Simulation summary

The reaction (O)2ZrCl2* + H2O → (O)2ZrCl(OH)* + HCl (co-reactant's ligand exchange; following O-H* + ZrCl4 → O-ZrCl3* + HCl and then O-H* + O-ZrCl3* → (O)2ZrCl2* + HCl; the grafted Zr is bonded to two O and one OH of the surface) on amorphous SiO2 with 4.1 × 10¹⁴ OH groups/cm² (slab area 1.45 nm² per cell) was studied in r2SCAN+rVV10 (remark: includes a rearrangement of the surface; one patch of a glass that a learned potential made), where its zero-point correction to the adsorption energy before reaction equals 0.09 eV.